Simulation summary

Within r²SCAN+rVV10, the band of the O-H stretch of weakly hydrogen-bonded OH bonded to Al and Si (one mode per cell) at the reacting site before the step Al-O-H* + HfCl4 → Al-O-HfCl3* + HCl (earlier: AlMe3 monomer binds at O-H and loses Me as CH4, then H2O replaces the grafted group's Me with OH, releasing CH4 (twice)) on OH-terminated α-cristobalite SiO₂(101) with 4.9 single Si-OH groups per nm² (cell area 1.6 nm²) is found to have a mean internuclear distance r of the bonds taking part in the stretch of 0.976 Å, a longitudinal Cartesian force constant between the bonded atoms of 43.8 eV/Å² and a H-bond length d(H···O) of 2.33 Å.